H-form Si-substituted ATS-type AlPO4
functional: PBE-D4
host–guest binding energy for NH3: 115 kJ/mol
host–guest binding energy for H2O: 57.1 kJ/mol
host–guest binding energy for PH3: 40.3 kJ/mol
largest free sphere diameter: 5.8 Å

ATS-type BPO4 with Si and a proton
functional: PBE-D4
host–guest binding energy for NH3: 135 kJ/mol
host–guest binding energy for H2O: 64.8 kJ/mol
host–guest binding energy for PH3: 52.4 kJ/mol
largest free sphere diameter: 5.2 Å

CAN-type AlAsO4 with Zn and a proton
functional: PBE-D3
host–guest binding energy for NH3: 91.0 kJ/mol
host–guest binding energy for H2O: 42.1 kJ/mol
host–guest binding energy for PH3: 40.2 kJ/mol
largest free sphere diameter: 4.8 Å